Crystal, Space group, Case, Theory, Remark, Result
clean Pt(111), -, "ordered monolayer of the phosphonic acid C4H11O3P (R-PO(OH)2 → RPO3* + H2, R = butyl), 5 molecules per square nanometre, with 1 in the computational cell", BEEF-vdW on rev-vdW-DF2 geometries, this kind of calculation missed its lab check; such changes were mostly too negative, Φ_coated − Φ_uncoated -1.56 eV
2H-WSe2 (P63/mmc) with a substitutional P_Se density of 3.2×10²⁰ cm⁻³ (1% of the Se sublattice), -, "bulk layered material, ordered neutral dopants, lattice constants fixed at pristine r2SCAN+rVV10 values, SOC neglected", r2SCAN on r2SCAN+rVV10 geometries, the same calculation in HSE06 missed its lab check, m*_opt along c (rigid-band model of the undoped host at the same hole density) 0.962 m_0; Drude optical mass transverse to c for the rigid valence bands of the undoped host with the same number of holes 0.810 m_0
Si(100)-2×1 with the dangling bond of every dimer atom saturated by one F, -, "etch step (*Si)2(*SiF)SiF + F2(g) → (*Si)2SiF2 + *SiF2 (F2 breaking the Si-Si dimer bond; doped with As; As in place of a subsurface Si, two bonds from the site), supercell cross-section 1.18 nm²", r2SCAN+rVV10, "a state is metallic, and so sensitive to the k-mesh; for very heavy doping, and the dopant's effect is uncertain by about 0.1 eV", "Si-F bond length of the shorter new bond in the product structure 1.58 Å; Si-F bond length formed in the reaction, product geometry, longer of two 1.58 Å"
alpha-Al2O3, R-3c, "substitutional Cr impurity at the Al site, charge +2, spin 1/2, about C1 symmetry, nucleus: Cr with 6 O at 1.68 to 1.98 Å, part of the defect and with the most spin", PBEsol on HSE06 geometries, -, net unpaired spin inside the atomic Voronoi polyhedron 1.005 electrons